Simulation summary

According to r2SCAN meta-GGA, CoNaH4 (Imma, no. 74) has a density ρ of 3.14 g/cc, an energy relative to competing phases of 136 meV per atom and a cohesive energy E_c of 2.56 eV/atom.

According to r2SCAN+rVV10, BiAgSr (Pnma, no. 62) has a density ρ of 7.79 g/cc, an energy relative to competing phases of 6 meV per atom, a cohesive energy E_c of 3.25 eV/atom and a density of states at the Fermi level of 0.01 per eV per atom.

At the r2SCAN meta-GGA level, strontium orthogermanate (I4/mmm, no. 139) shows a density ρ of 5.70 g/cc and a cohesive energy E_c of 5.36 eV/atom.

At the r2SCAN+rVV10 level, VTaSbTe6 (P2, no. 3) shows a density ρ of 7.05 g/cc, an energy relative to competing phases of 91 meV per atom, a cohesive energy E_c of 3.73 eV/atom and a density of states at the Fermi level of 0.55 per eV per atom.

At the r2SCAN meta-GGA level, TaNbSi2N6 (C2/c) shows a density ρ of 6.44 g/cc, an energy relative to competing phases of 137 meV per atom and a cohesive energy E_c of 6.33 eV/atom.

At the r2SCAN+U level, nickel ferrite (Imma, no. 74) shows a density ρ of 5.29 g/cc. When NiFe2O4 (inverse spinel, Fd-3m) is measured, the density is 5.26 g/cm³.

According to r2SCAN meta-GGA, OsTh2S (Cmcm, no. 63) has a density ρ of 12.03 g/cc, an energy relative to competing phases of 70 meV per atom, a cohesive energy E_c of 6.90 eV/atom and a density of states at the Fermi level of 0.71 per eV per atom.

According to r2SCAN meta-GGA, Ta2ZnN4 (P-3m1, no. 164) has a density ρ of 8.64 g/cc, an energy relative to competing phases of 232 meV per atom and a cohesive energy E_c of 6.01 eV/atom.

At the r2SCAN+U level, OsFeO4 (I41md, no. 109) shows a density ρ of 8.06 g/cc and an energy relative to competing phases of 6 meV per atom.

According to r2SCAN+rVV10, K2Ge2Te3 (P213, no. 198) has a density ρ of 4.20 g/cc, an energy relative to competing phases of 98 meV per atom and a cohesive energy E_c of 3.04 eV/atom.

According to r2SCAN meta-GGA, Sr2MnOS3 (P1) has a density ρ of 3.54 g/cc, an energy relative to competing phases of 60 meV per atom and a cohesive energy E_c of 4.66 eV/atom.

According to r2SCAN meta-GGA, In3CuSi2 (P-1, no. 2) has a density ρ of 5.90 g/cc, an energy relative to competing phases of 66 meV per atom, a cohesive energy E_c of 3.38 eV/atom and a density of states at the Fermi level of 0.24 per eV per atom.

According to r2SCAN meta-GGA, Ru4TiCr2MgBa8O24 (P4/mmm, no. 123) has a density ρ of 6.72 g/cc, an energy relative to competing phases of 31 meV per atom and a cohesive energy E_c of 5.56 eV/atom.

At the r2SCAN+U level, TiGeMoO6 (Pmn21, no. 31) shows a density ρ of 5.55 g/cc and an energy relative to competing phases of 31 meV per atom.

At the r2SCAN+U level, Mn3SiO8 (P2/m, no. 10) shows a density ρ of 5.01 g/cc and an energy relative to competing phases of 52 meV per atom.

At the r2SCAN+D4 level, Pt2HfScGeAs (P21/m, no. 11) shows a density ρ of 12.54 g/cc and a density of states at the Fermi level of 0.056 per eV per atom.